Relaxed structures from a DFT study of interstitial H near the interface of HfO2/SiO2 on Si0.75Ge0.25(001) strained to Si

They can include metastable forms and reference structures, such as a clean host or a free molecule. Learned potentials proposed many of the starting structures, and made any amorphous part.

A periodic cell (Ge44H9Hf66O260Si200, net moment 1 μB), relaxed in HSE06:
579
Lattice="10.8885 10.8885 0 -10.8885 10.8885 0 1.0626 -0.3853 38.1647" pbc="T T T"
O -2.57 8.13 0.146
O -8.046 13.647 0.097
O 2.843 13.646 0.097
O -2.571 19.019 0.148
Si -1.412 9.267 0.21
Si -6.846 14.745 0.234
Si 4.043 14.744 0.234
Si -1.412 20.155 0.212
Si 1.595 1.743 0.337
Si 2 7.062 0.297
Si -6.82 9.388 0.288
Si 4.069 9.389 0.287
Si 1.596 12.631 0.337
Si 1.998 17.949 0.298
Si -3.682 6.982 0.409
Si -3.682 17.87 0.411
Si -1.755 3.562 0.5
Si -3.395 12.685 0.505
Si 7.493 12.684 0.504
Si -1.755 14.451 0.502
Si 0.248 8.139 1.507
Si 0.247 19.027 1.509
Si 3.06 5.502 1.643
Ge -5.301 8.181 1.637
Ge 5.587 8.182 1.638
Ge -8.063 10.942 1.551
Si -2.381 10.932 1.644
Ge 2.826 10.942 1.551
Si 8.507 10.933 1.644
Si -5.216 13.663 1.623
Si 5.673 13.661 1.622
Si 3.061 16.389 1.643
Ge -2.586 5.384 1.74
Ge -2.586 16.273 1.742
Ge 0.061 2.755 1.769
Ge 0.063 13.642 1.77
Si -6.596 12.259 2.938
Si 4.293 12.258 2.939
Ge 1.547 4.214 3.001
Si -1.075 6.783 2.953
Si -9.374 9.525 2.975
Si 1.515 9.524 2.974
Ge -3.876 9.611 2.978
Ge 7.011 9.613 2.979
Ge 1.549 15.1 3.002
Si -1.077 17.673 2.958
Si -3.979 4.094 3.138
Si -6.558 6.801 3.108
Si 4.329 6.802 3.109
Si -3.981 14.983 3.14
Si -1.127 1.291 3.175
Si -1.126 12.177 3.176
Ge -2.482 8.15 4.341
Ge -2.486 19.041 4.345
Si -2.549 2.714 4.424
Si 0.189 5.508 4.438
Si -7.981 8.2 4.367
Si 2.906 8.2 4.369
Si -5.283 10.931 4.375
Si 5.605 10.931 4.38
Ge -7.961 13.621 4.352
Si -2.548 13.602 4.423
Ge 2.93 13.619 4.354
Si 0.192 16.394 4.438
Si -5.244 5.472 4.516
Si 5.641 5.474 4.516
Si -10.635 10.843 4.472
Si 0.254 10.841 4.473
Si 1.556 6.857 5.748
Si -3.921 12.257 5.746
Si 6.969 12.259 5.749
Si 1.561 17.744 5.746
Si 1.583 1.369 5.799
Si -1.165 4.097 5.777
Si 4.25 4.104 5.778
Si -3.846 6.827 5.817
Si 7.035 6.83 5.82
Si -6.61 9.549 5.762
Si -1.15 9.513 5.767
Si 4.276 9.549 5.766
Si 9.736 9.517 5.768
Si 1.585 12.254 5.8
Si -1.165 14.983 5.775
Si 4.254 14.99 5.779
Si -5.229 8.197 7.149
Ge -2.541 10.885 7.122
Ge 8.348 10.89 7.127
Ge -5.285 13.607 7.139
Si 0.203 13.62 7.15
Ge 5.606 13.606 7.146
Ge 2.899 16.368 7.149
Si 0.202 2.735 7.152
Si -2.488 5.469 7.175
Ge 2.891 5.479 7.151
Ge 0.177 8.15 7.173
Si 5.649 8.196 7.159
Si -7.929 10.932 7.16
Si 2.958 10.93 7.168
Si -2.49 16.359 7.168
Ge 0.177 19.038 7.165
Si -1.159 1.372 8.509
Ge -3.899 4.116 8.546
Si 1.531 4.106 8.542
Si -6.564 6.817 8.515
Si 4.302 6.819 8.526
Ge -9.324 9.571 8.534
Ge 1.56 9.573 8.548
Si -1.162 12.253 8.503
Ge -3.903 15.01 8.535
Si 1.534 14.993 8.534
Si -1.172 6.798 8.596
Si -3.888 9.536 8.551
Si 6.998 9.538 8.551
Si -6.604 12.26 8.58
Si 4.286 12.258 8.586
Si -1.173 17.688 8.587
Si 2.934 2.793 9.893
Si 0.199 5.445 9.949
Si -5.27 5.475 9.937
Si 5.606 5.47 9.927
Ge -7.909 8.176 9.924
Si -2.537 8.186 9.936
Si 8.35 8.185 9.928
Si -5.205 10.915 9.926
Si 0.128 10.901 9.905
Si 5.684 10.911 9.934
Si 11.026 10.899 9.894
Ge -2.538 13.579 9.93
Si 2.935 13.686 9.891
Si 0.201 16.336 9.935
Ge 2.958 8.172 9.953
Ge 8.354 13.577 9.951
Si 1.543 1.393 11.12
Si 1.529 12.3 11.118
Si -1.193 4.108 11.279
Si 4.291 4.116 11.346
Si -3.914 6.832 11.273
Si 1.553 6.806 11.326
Si 6.957 6.833 11.252
Si 9.694 9.547 11.325
Si -6.518 9.556 11.277
Si -1.208 9.55 11.344
Si 4.367 9.556 11.288
Si -1.196 14.998 11.258
Si 4.295 15.007 11.344
Si 1.584 17.692 11.283
Si -3.895 12.23 11.384
Si 6.997 12.216 11.403
Ge 0.163 2.651 12.54
Ge -7.945 10.985 12.496
Ge 2.931 10.998 12.481
Ge 0.156 13.565 12.546
Ge -2.594 16.359 12.644
Si 0.225 19.066 12.616
Ge -2.569 5.474 12.679
Si 2.966 5.535 12.706
Ge -5.208 8.189 12.744
Si 0.191 8.183 12.67
Si -5.246 13.616 12.742
Si 5.648 13.626 12.743
Si 2.965 16.428 12.697
Ge 5.677 8.177 12.751
Si 8.348 10.849 12.804
Si -2.562 10.87 12.796
Ge 1.555 4.069 13.88
Si -9.258 9.579 13.859
Si 1.624 9.601 13.859
Ge 1.514 15.015 13.892
Si -1.168 17.751 13.934
Si 4.237 12.257 14.031
Si -1.161 6.848 14.061
Si -6.614 12.216 14.056
Si -1.135 12.218 14.059
Si 9.768 12.199 14.065
Si -3.925 14.989 14.124
Si 6.972 14.989 14.143
Si -6.658 6.913 14.179
Si 4.226 6.913 14.192
Ge -3.86 9.521 14.343
Ge 7.024 9.511 14.337
Si 2.63 2.492 15.225
Si 0.007 5.206 15.214
Si 2.6 13.421 15.217
Si -0.06 16.173 15.213
Si 0.542 0.16 15.293
Si -2.195 2.962 15.307
Si -7.641 8.768 15.337
Si 3.244 8.79 15.33
Si 5.02 10.466 15.33
Si 0.533 11.075 15.287
Si -2.204 13.875 15.302
Si 5.836 5.735 15.441
Si -5.051 5.753 15.442
Si -5.845 10.42 15.378
Si -2.643 7.825 15.623
O 1.563 1.361 15.723
O 1.54 12.285 15.718
O -1.096 4.1 15.773
O 7.118 6.672 15.849
O -1.127 15.033 15.765
O -3.831 6.744 15.88
H 0.765 5.814 16.327
Si 7.529 8.17 16.332
H 0.7 16.782 16.323
O 3.054 3.286 16.573
O -2.738 13.109 16.643
O 8.157 13.086 16.648
O 3.052 14.185 16.573
O 0.299 10.258 16.694
H 5.263 10.898 16.736
O 0.305 21.128 16.704
O 2.473 8.67 16.805
H -5.607 10.851 16.785
O 2.474 19.535 16.812
O 5.128 5.382 16.868
O 5.133 16.272 16.864
O -1.993 8.062 17.117
O -1.984 18.951 17.198
H 6.499 8.678 17.277
Si 1.273 9.373 17.663
Si 1.283 20.248 17.673
Si 2.585 3.376 18.116
Si 2.588 14.266 18.117
O -4.422 14.419 18.087
O 6.468 14.411 18.072
O 1.067 3.979 18.229
O -0.845 5.912 18.169
Si -3.027 13.601 18.155
Si 7.862 13.594 18.153
O 1.07 14.869 18.233
O -0.833 16.799 18.208
Si 5.311 4.639 18.281
Si 5.317 15.524 18.274
Si -1.096 7.5 18.355
O 0.332 8.255 18.354
Si -1.077 18.381 18.413
O 0.346 19.141 18.39
O -1.665 3.47 18.628
O -1.661 14.356 18.634
O -8.219 12.792 18.745
O 2.665 12.792 18.745
O 3.819 4.214 18.783
Si -0.388 4.485 18.804
O -8.915 10.264 18.824
O 1.953 10.268 18.828
O 3.826 15.099 18.781
Si -0.38 15.365 18.822
O -3.403 12.368 19.104
O 7.487 12.366 19.111
O -4.944 5.561 19.447
O 5.938 5.572 19.451
Si -8.826 11.639 19.676
Si 2.053 11.643 19.679
O -1.864 7.748 19.789
O -1.85 18.62 19.842
O 0.557 1.25 20.045
O -4.228 10.07 20.131
O 6.677 10.063 20.142
O 0.55 12.148 20.052
O -0.177 4.707 20.377
Si -3.36 11.429 20.405
Si 7.537 11.427 20.412
O -0.168 15.573 20.397
O -1.771 11.132 20.622
O 9.127 11.133 20.627
Si -4.514 5.18 20.963
O -7.964 11.463 21.023
O 2.916 11.462 21.025
Si -4.512 16.074 20.965
Si -0.494 1.021 21.222
O -3.075 4.524 21.248
Si -0.506 11.908 21.223
O -3.071 15.422 21.245
Si -1.694 7.98 21.387
Si -1.693 18.867 21.434
Hf -4.896 8.789 21.453
Hf 5.996 8.788 21.464
O 5.265 15.05 21.595
O -5.618 15.05 21.595
O -4.519 6.652 21.663
O 6.374 6.654 21.671
O 3.241 5.759 21.834
O -0.536 8.938 21.784
O -3.833 12.1 21.787
O 7.061 12.097 21.792
O 3.234 16.647 21.835
O -0.547 19.839 21.824
Hf -1.184 4.455 21.989
O -6.739 8.224 22.041
O 4.152 8.224 22.049
Hf -1.187 15.336 22.001
O -0.856 2.404 22.062
O -0.866 13.288 22.07
O -1.579 6.565 22.228
O -3.043 8.549 22.198
O 7.841 8.546 22.231
O 2.845 3.147 22.328
O 1.555 7.705 22.314
O 2.844 14.034 22.334
O -1.57 17.451 22.269
O 1.553 18.6 22.318
Si 3.879 4.368 22.355
Si 3.875 15.258 22.357
O 0.176 0.281 22.499
Si 3.013 7.188 22.538
O 0.155 11.16 22.501
Si 3.011 18.078 22.536
O -5.471 10.248 22.737
O 5.411 10.252 22.739
Hf -7.761 11.925 22.932
Hf 3.128 11.922 22.935
O 0.382 4.801 23.312
Hf 0.696 9.232 23.296
O 0.379 15.684 23.319
Hf 0.705 20.128 23.312
O -8.285 9.96 23.448
O 2.593 9.956 23.447
Hf -3.318 6.628 23.485
Hf -3.324 17.513 23.505
Hf -4.315 11.733 23.68
Hf 6.574 11.732 23.683
O -6.006 12.816 23.732
O 4.884 12.818 23.734
O 1.585 1.822 23.89
O 1.58 12.704 23.886
O 3.833 4.596 24.011
O -4.425 5.003 23.988
O 3.833 15.486 24.011
O -4.43 15.886 23.993
Hf -0.454 1.543 24.114
O -2.041 4.859 24.106
Hf -0.457 12.425 24.118
O -2.044 15.741 24.122
O 3.341 7.207 24.21
O -5.013 7.601 24.21
O 5.87 7.599 24.22
O -2.49 12.862 24.167
O 8.403 12.867 24.163
O 3.345 18.098 24.208
Hf 1.838 3.83 24.34
Hf -6.444 9.191 24.291
Hf 4.439 9.191 24.292
Hf 1.838 14.714 24.342
O 0.567 7.824 24.825
O 0.57 18.714 24.832
Hf -0.471 6.028 24.891
O -2.168 7.433 24.943
O -0.252 10.605 24.899
O 10.64 10.611 24.899
Hf -0.471 16.917 24.893
O -2.168 18.321 24.955
O 6.216 10.15 25.055
O -4.672 10.151 25.053
Hf 5.031 5.908 25.159
O -7.18 11.215 25.238
O 3.708 11.213 25.233
Hf -3.4 14.486 25.184
Hf 7.493 14.49 25.177
Hf 5.036 16.8 25.153
O 0.109 3.062 25.422
O 0.111 13.945 25.425
O 1.368 5.48 25.619
O 1.369 16.368 25.619
O -4.325 12.559 25.687
O 6.569 12.56 25.686
Hf -6.361 13.068 25.869
Hf 4.531 13.07 25.868
O 2.707 3.005 26.057
O 2.709 13.889 26.056
O -5.314 14.889 26.101
O 5.579 14.89 26.094
Hf 2.149 7.311 26.175
O -7.184 8.768 26.19
O 3.702 8.768 26.191
Hf 2.152 18.198 26.176
O -4.197 6.262 26.491
O 6.692 6.259 26.494
O 3.745 6.02 26.674
O -2.285 9.759 26.681
O 8.607 9.76 26.684
O 3.749 16.907 26.672
O -1.109 5.99 26.767
O -1.104 16.878 26.772
Hf -2.593 7.572 26.943
Hf -4.066 10.637 26.914
Hf 6.824 10.636 26.915
O 1.455 0.767 27.023
Hf 8.296 7.572 26.951
O 1.276 9.114 27.037
Hf -0.366 10.419 26.953
Hf 10.525 10.422 26.954
O 1.452 11.653 27.021
O 1.277 20.003 27.038
O -2.908 3.747 27.072
Hf -7.872 10.463 27.078
Hf 3.015 10.464 27.076
O -2.91 14.633 27.077
O -0.962 1.45 27.205
O -0.965 12.335 27.205
Hf 0.933 2.705 27.323
Hf 0.932 13.591 27.324
O -6.202 11.784 27.514
O 4.688 11.782 27.51
O -4.39 8.818 27.723
O 6.501 8.817 27.724
Hf -4.383 4.911 28.059
Hf -4.383 15.799 28.063
O 1.935 6.893 28.231
O -0.918 7.926 28.181
O 1.939 17.782 28.231
O -0.918 18.813 28.187
O -3.633 12.02 28.343
O 7.256 12.021 28.342
O -0.507 3.907 28.362
O -0.507 14.792 28.365
O 2.236 3.777 28.483
Hf -2.02 13.376 28.543
Hf 8.868 13.379 28.541
O 2.236 14.664 28.482
O -5.986 14.565 28.639
O 4.903 14.563 28.631
Hf 3.373 5.46 28.657
O -2.868 6.167 28.707
Hf 3.375 16.347 28.655
O -2.868 17.053 28.71
Hf -0.937 5.85 28.907
Hf -0.936 16.736 28.91
O -5.676 6.39 29.008
O 5.212 6.391 29.009
O -8.121 9.708 29.04
O 2.767 9.709 29.038
O -0.272 10.319 29.032
O 10.618 10.32 29.032
Hf 0.826 8.502 29.139
Hf 0.827 19.389 29.14
Hf -5.298 12.762 29.363
Hf 5.591 12.763 29.361
O 0.916 1.86 29.522
O 0.916 12.747 29.521
Hf -5.124 8.327 29.552
Hf 5.764 8.328 29.553
O -3.596 14.343 29.572
O 7.293 14.345 29.57
O -5.487 10.477 29.811
O 5.4 10.477 29.81
O -7.163 12.388 30.061
O 3.726 12.389 30.058
O 0.17 6.928 30.273
O 0.174 17.813 30.275
Hf 2.351 2.961 30.364
O -1.627 12.748 30.431
O 9.261 12.749 30.429
Hf 2.351 13.849 30.364
O 2.887 5.096 30.539
O -3.512 8.209 30.535
O 7.375 8.209 30.535
O 2.89 15.983 30.538
Hf -7.281 10.359 30.686
Hf 3.606 10.359 30.685
Hf -0.001 11.363 30.745
Hf 10.887 11.364 30.744
O -1.35 4.637 30.915
O -1.35 15.525 30.917
O 0.896 9.347 31.046
O 0.894 20.235 31.047
O -6.477 8.474 31.059
O 4.41 8.475 31.058
O -5.038 13.372 31.406
O 5.85 13.374 31.404
Hf -2.965 14.116 31.561
Hf 7.924 14.117 31.559
O 1.942 0.834 31.761
O 1.059 3.674 31.825
O 1.943 11.723 31.761
O 1.059 14.563 31.825
Si -0.309 4.482 32.129
Si -3.178 8.398 32.101
Si 7.711 8.398 32.1
Si -0.309 15.37 32.13
O 3.506 3.376 32.222
O -3.819 4.912 32.243
O 3.506 14.264 32.223
O -3.819 15.8 32.245
Hf 0.268 7.852 32.303
Hf 0.269 18.74 32.303
O 2.395 7.202 32.421
O -1.72 7.834 32.359
O -1.012 10.975 32.44
O 9.876 10.977 32.439
O 2.395 18.09 32.42
O -1.72 18.722 32.358
O -3.424 9.941 32.485
O 7.464 9.941 32.483
Hf 2.512 5.176 32.618
Hf 2.513 16.064 32.618
Si -6.063 13.475 32.673
Si 4.826 13.476 32.672
O 0.349 5.798 32.775
O -3.077 12.583 32.796
O 7.81 12.584 32.794
O 0.35 16.686 32.777
O -4.384 7.579 32.914
O 6.505 7.579 32.914
O -7.678 9.829 32.861
O 3.21 9.829 32.861
O -6.642 11.996 33.038
O 4.248 11.996 33.037
O 4.73 5.943 33.103
Hf -6.835 7.941 33.123
Hf 4.053 7.942 33.123
Si -2.48 11.125 33.089
Si 8.408 11.126 33.088
Si 2.74 11.351 33.15
O 4.73 16.83 33.103
O -1.119 3.572 33.236
Si -4.511 5.93 33.25
Si -8.15 11.35 33.15
O -1.118 14.46 33.238
Si 6.377 5.931 33.251
O -5.464 14.187 34.011
O 5.425 14.187 34.01
O 0.295 8.703 34.095
O 0.294 19.592 34.096
O 1.916 0.772 34.465
O 1.916 11.662 34.464
O 2.439 5.19 34.578
O 2.44 16.078 34.578
O -3.703 5.833 34.662
O -2.627 10.941 34.711
O 8.261 10.942 34.71
O -3.703 16.722 34.663
Si -0.908 3.417 34.895
Si -0.908 14.305 34.897
O 3.417 7.598 34.978
O 3.418 18.486 34.978
O 0.618 2.87 35.237
O 0.618 13.758 35.238
O -1.264 4.892 35.436
O -1.627 7.447 35.407
O -2.094 13.371 35.429
O 8.794 13.371 35.427
O -1.264 15.78 35.437
O -1.627 18.335 35.408
O 3.482 2.517 35.492
Si -0.134 8.122 35.527
O 3.483 13.406 35.492
Si -5.782 13.664 35.538
Si 5.107 13.664 35.537
Si -0.133 19.01 35.528
Si 1.952 1.941 35.596
Si -2.404 6.045 35.623
Si 2.441 6.438 35.599
Si 1.952 12.83 35.596
Si -2.404 16.934 35.625
Si 2.441 17.326 35.6
Si -3.086 12.113 35.721
Si 7.802 12.113 35.72
O -4.696 12.44 35.664
O 6.192 12.44 35.664
O 0.936 6.968 35.881
O 0.936 17.855 35.881
O -0.078 9.191 36.78
O -5.451 14.652 36.793
O 5.438 14.652 36.793
O -0.078 20.078 36.781
O 1.864 1.243 37.052
O 2.842 5.865 37.069
O -3.024 5.979 37.12
O 1.865 12.13 37.052
O 2.841 16.753 37.07
O -3.024 16.868 37.122
H -5.109 9.576 37.245
H 5.781 9.578 37.245
O -2.781 11.653 37.228
O 8.108 11.653 37.227
H -0.203 3.614 37.345
H -0.202 14.503 37.348
O -6.871 7.907 37.982
O 4.019 7.908 37.98
